monoclinic CuZnP4O12 (space group C2/c) by r2SCAN shifted to the HSE06 gap => refractive index along a* (λ = 589 nm) 1.58, index of refraction along b at a wavelength of 589 nm 1.62, n (E ∥ c, λ = 589 nm) 1.65
orthorhombic BaErAgTe3 (space group Cmcm) by r2SCAN+rVV10 shifted to the HSE06 gap => na(589 nm) 3.18, index of refraction along b at a wavelength of 589 nm 3.17, n (E ∥ c, λ = 589 nm) 3.20
tetragonal K2LiPdF6 (space group I4/mmm) by r2SCAN shifted to the HSE06 gap => real part of the refractive index at 589 nm with the electric field perpendicular to c 1.64, n (E ∥ c, λ = 589 nm) 1.61
triclinic C14H18F6N2O2 (space group P-1) by r2SCAN+rVV10 shifted to the HSE06 gap => principal refractive index at 589 nm (axis nearly normal to the ab plane) 1.53, refractive index at 589 nm in a direction 12° from the a axis 1.57, principal refractive index at 589 nm (6° from b) 1.69